Crystal & Case & Theory & Remark & Result \\
\hline
H-covered 4H-SiC(0001) & reaction SiCl2(g) + H* → SiHCl2* (insertion in a surface bond) at a surface Si atom, 0.98 nm² cell & transition-state theory on ωB97M-V//r²SCAN+rVV10 & not checked against measurements & log₁₀ of the rate of crossing the barrier from the gas, per free site, in s⁻¹, at p = 1 Torr and T = 1100 °C -0.8; log₁₀ of the rate of crossing the barrier from the gas, per free site, in s⁻¹, at p = 1 Torr and T = 1350 °C -0.4; log₁₀ of the rate of crossing the barrier from the gas, per free site, in s⁻¹, at p = 1 Torr and T = 1600 °C 0.0 \\
amorphous Al$_2$O$_3$ slab carrying 7.2 F atoms per nm² of surface & etch step HCl(g) → Cl (on 1 Al) + H (on 1 O) (HCl splitting its H-Cl bond, starting over Al and O), in-plane cell area of 1.11 nm² & transition-state theory on r²SCAN+rVV10 & not checked against measurements; a lower path may exist; a surface atom is also pulled from its site; one patch of a glass that a learned potential made; the surface is metastable, as it has a lower form & base-10 logarithm of the reaction rate in s⁻¹ per unoccupied site, starting from the gaseous reactant at 1 Torr and 600 °C 4.3; log10 k (k in s⁻¹, reaction from the adsorbed state, 25 °C) 6.9; log10 k (k in s⁻¹, reaction from the adsorbed state, 250 °C) 9.5; log10 k (k in s⁻¹, reaction from the adsorbed state, 600 °C) 10.9 \\
α-cristobalite SiO$_2$(101) surface with 4.9 single silanols/nm² & etch step (*O)2SiF2 + PF3(g) → (*O)SiF3 + *OPF2 (PF3 breaking the Si-O back bond; once the site has reacted with 1 HF), in-plane cell area of 1.63 nm² & transition-state theory on HSE06-D3(BJ)//r²SCAN+rVV10 & r2SCAN+rVV10 missed its lab check on barriers & base-10 logarithm of the reaction rate in s⁻¹ per unoccupied site, starting from the gaseous reactant at 1 Torr and 25 °C -31.0; base-10 logarithm of the reaction rate in s⁻¹ per unoccupied site, starting from the gaseous reactant at 1 Torr and 250 °C -17.7; base-10 logarithm of the reaction rate in s⁻¹ per unoccupied site, starting from the gaseous reactant at 1 Torr and 600 °C -10.4; log10 k (k in s⁻¹, reaction from the adsorbed state, 25 °C) -24.8; log10 k (k in s⁻¹, reaction from the adsorbed state, 250 °C) -9.8; log10 k (k in s⁻¹, reaction from the adsorbed state, 600 °C) -1.7 \\
Si$_{0.5}$Ge$_{0.5}$(100)-(2×1), with one H on each dimer atom & etch step (*Ge)2(*SiH)GeH + HCl(g) → (*Ge)2(*SiH)GeCl + H2(g) (HCl replacing H), cell area 1.22 nm² & transition-state theory on RPBE//r²SCAN+rVV10 & r2SCAN+rVV10 missed its lab check on barriers; one random arrangement of the alloy & log10 of the rate per vacant site in s⁻¹ for barrier crossing from the gas phase, 1 Torr and 25 °C -20.6; log10 of the rate per vacant site in s⁻¹ for barrier crossing from the gas phase, 1 Torr and 250 °C -10.2; log10 of the rate per vacant site in s⁻¹ for barrier crossing from the gas phase, 1 Torr and 600 °C -4.6 \\
amorphous Si3N4 with 4.3 NH2 and 4.3 NH per nm² & etch step (*N)2SiF2 + HF(g) → (*N)SiF3 + *NH (HF breaking the Si-N back bond, with a neighbouring group of the surface as the proton's relay; once the site has reacted with 1 HF; the site also has a dative bond to *NH), at the Si that starts bonded to F at 1.64, F at 1.68, N at 1.86, N at 1.96 and N at 1.97 Å, whose 1.86 Å bond breaks, 1.16 nm² cell & transition-state theory on r²SCAN+rVV10 & this method missed its lab check on barriers; its edge-sharing tetrahedra may be unusually reactive; one patch of a glass that a learned potential made; one site of one small amorphous model; the surface is metastable, as it has a lower form & base-10 logarithm of the reaction rate in s⁻¹ per unoccupied site, starting from the gaseous reactant at 1 Torr and 250 °C -1.1; base-10 logarithm of the reaction rate in s⁻¹ per unoccupied site, starting from the gaseous reactant at 1 Torr and 600 °C 0.4; log10 k (k in s⁻¹, reaction from the adsorbed state, 25 °C) -10.2; log10 k (k in s⁻¹, reaction from the adsorbed state, 250 °C) -0.3; log10 k (k in s⁻¹, reaction from the adsorbed state, 600 °C) 4.9 \\
HfF$_4$(100) slab & ligand transfer F* + GeCl4 → Cl* + GeFCl3, which hands Cl to a top Hf atom (originally bonded to 6 F), cell area 1.52 nm² & transition-state theory on r²SCAN+rVV10 & this method missed its lab check on barriers; the products lie above the transition state & log10 of the rate per vacant site in s⁻¹ for barrier crossing from the gas phase, 1 Torr and 150 °C -1.0; log10 of the rate per vacant site in s⁻¹ for barrier crossing from the gas phase, 1 Torr and 250 °C -0.8; log10 of the rate per vacant site in s⁻¹ for barrier crossing from the gas phase, 1 Torr and 350 °C -0.6; log10 of the surface reaction rate constant in s⁻¹ at 150 °C, from the adsorbed state 3.9; log10 of the surface reaction rate constant in s⁻¹ at 250 °C, from the adsorbed state 5.4; log10 of the surface reaction rate constant in s⁻¹ at 350 °C, from the adsorbed state 6.4 \\
Si(110) with a monolayer of H (one on each outermost Si atom) & etch step (*Si)(*SiH)SiF2 + HCl(g) → (*SiH)SiClF2 + *SiH (HCl breaking the Si-Si back bond; once the site has reacted with 1 HF), in-plane cell area of 1.25 nm² & transition-state theory on HSE06-D3(BJ)//r²SCAN+rVV10 with a ωB97M-V cluster correction & r2SCAN+rVV10 missed its lab check on barriers & base-10 logarithm of the reaction rate in s⁻¹ per unoccupied site, starting from the gaseous reactant at 1 Torr and 25 °C -28.2; base-10 logarithm of the reaction rate in s⁻¹ per unoccupied site, starting from the gaseous reactant at 1 Torr and 250 °C -14.9; base-10 logarithm of the reaction rate in s⁻¹ per unoccupied site, starting from the gaseous reactant at 1 Torr and 600 °C -7.6; log10 k (k in s⁻¹, reaction from the adsorbed state, 25 °C) -22.2; log10 k (k in s⁻¹, reaction from the adsorbed state, 250 °C) -7.6 \\
bare germanium (001) wafer surface, 2×1 reconstructed & reaction SiH2Cl2(g) → SiHCl2* + H* (dissociative adsorption) at the two atoms of one dimer (bare Ge and bare Ge), surface supercell of 2.56 nm² & transition-state theory on rev-vdW-DF2//r²SCAN+rVV10 & r2SCAN+rVV10 missed its lab check on barriers & log₁₀ of the rate of crossing the barrier from the gas, per free site, in s⁻¹, at p = 1 Torr and T = 300 °C -1.0; log₁₀ of the rate of crossing the barrier from the gas, per free site, in s⁻¹, at p = 1 Torr and T = 400 °C -0.7; log₁₀ of the rate of crossing the barrier from the gas, per free site, in s⁻¹, at p = 1 Torr and T = 500 °C -0.4; log10 of the surface reaction rate constant in s⁻¹, starting from the adsorbed state, at 300 °C 6.6; log10 of the surface reaction rate constant in s⁻¹, starting from the adsorbed state, at 400 °C 7.3; log10 of the surface reaction rate constant in s⁻¹, starting from the adsorbed state, at 500 °C 7.9 \\
clean GaAs(001)-β2(2×4) & reaction H2O(g) → OH* + H* (dissociative adsorption) at the two atoms of one dimer (bare As and bare As), the dimer is a top one, 2.55 nm² cell & transition-state theory on rev-vdW-DF2//r²SCAN+rVV10 & r2SCAN+rVV10 missed its lab check on barriers & log₁₀ of the rate of crossing the barrier from the gas, per free site, in s⁻¹, at p = 1 Torr and T = 400 °C -10.9; log₁₀ of the rate of crossing the barrier from the gas, per free site, in s⁻¹, at p = 1 Torr and T = 550 °C -8.3; log₁₀ of the rate of crossing the barrier from the gas, per free site, in s⁻¹, at p = 1 Torr and T = 700 °C -6.4; log10 of the surface reaction rate constant in s⁻¹, starting from the adsorbed state, at 400 °C -5.0; log10 of the surface reaction rate constant in s⁻¹, starting from the adsorbed state, at 550 °C -1.7; log10 of the surface reaction rate constant in s⁻¹, starting from the adsorbed state, at 700 °C 0.7 \\
H-terminated GaN(0001)-(2×2) with N adatoms & reaction In(CH3)3(g) + H* → In(CH3)2* + CH4(g) (exchange with a surface group; the molecule's C atom bonds to the surface group's H atom, and the rest of the molecule stays on the surface) at a surface N adatom, surface supercell of 1.05 nm² & transition-state theory on rev-vdW-DF2//r²SCAN+rVV10 & not checked against measurements & log₁₀ of the rate of crossing the barrier from the gas, per free site, in s⁻¹, at p = 1 Torr and T = 700 °C -2.0; log₁₀ of the rate of crossing the barrier from the gas, per free site, in s⁻¹, at p = 1 Torr and T = 900 °C -1.4; log₁₀ of the rate of crossing the barrier from the gas, per free site, in s⁻¹, at p = 1 Torr and T = 1100 °C -1.0; log10 of the surface reaction rate constant in s⁻¹, starting from the adsorbed state, at 700 °C 5.8; log10 of the surface reaction rate constant in s⁻¹, starting from the adsorbed state, at 900 °C 6.9; log10 of the surface reaction rate constant in s⁻¹, starting from the adsorbed state, at 1100 °C 7.7 \\
bare copper (111) facet & etch step CHF3(g) → CHF2 (on 1 Cu) + F (on 3 Cu) (CHF3 breaking its C-F bond), cell area 0.88 nm² & transition-state theory on r²SCAN+rVV10 & not checked against measurements & log10 of the rate per vacant site in s⁻¹ for barrier crossing from the gas phase, 1 Torr and 25 °C -20.9; log10 of the rate per vacant site in s⁻¹ for barrier crossing from the gas phase, 1 Torr and 250 °C -10.3; log10 of the rate per vacant site in s⁻¹ for barrier crossing from the gas phase, 1 Torr and 600 °C -4.3; log10 of the surface reaction rate constant in s⁻¹ at 25 °C, from the adsorbed state -14.2; log10 of the surface reaction rate constant in s⁻¹ at 250 °C, from the adsorbed state -2.4 \\
clean Si(001)-(2×1) with one top-layer Sb neighbour that is not bonded to the reaction site, at the nearest like site & reaction GeH4(g) → GeH3* + H* (dissociative adsorption) at the two atoms of one dimer (bare Si and bare Si), surface supercell of 2.36 nm² & transition-state theory on RPBE//r²SCAN+rVV10 & r2SCAN+rVV10 missed its lab check on barriers & log₁₀ of the rate of crossing the barrier from the gas, per free site, in s⁻¹, at p = 1 Torr and T = 400 °C -0.3; log₁₀ of the rate of crossing the barrier from the gas, per free site, in s⁻¹, at p = 1 Torr and T = 600 °C 0.5; log₁₀ of the rate of crossing the barrier from the gas, per free site, in s⁻¹, at p = 1 Torr and T = 800 °C 1.0; log₁₀ of the rate of crossing the barrier from the gas, per free site, in s⁻¹, at p = 1 Torr and T = 1000 °C 1.4 \\